* IrPd3 (Pm-3m): PBEsol room-temperature resistivity 6.3 micro-ohm cm
* tetragonal Zr-Ti-Ru compound ZrTi2Ru3 (P4/mmm): PBEsol room-temperature resistivity 7.2 micro-ohm cm
* TiZrGe2Si2 (F222): r2SCAN room-temperature resistivity 15.9 micro-ohm cm
* orthorhombic Ti-Ga-Al compound Ti2GaAl3 (Cmmm): PBEsol room-temperature resistivity 18.1 micro-ohm cm
* hexagonal BCTi (P6_3/mmc), using the ScBC cell parameters: r2SCAN (remark: doubtful) room-temperature resistivity 54.8 micro-ohm cm
* tetragonal Ni-In-Sn compound Ni2InSn (P4/mmm): PBEsol room-temperature resistivity 19.3 micro-ohm cm
* tetragonal Zr-Hf-W compound ZrHf2W (P4/mmm): PBEsol (remark: doubtful) room-temperature resistivity 53.8 micro-ohm cm
* tetragonal Ba-Zn-Al compound BaZn2Al2 (P4/mmm): PBEsol room-temperature resistivity 21.5 micro-ohm cm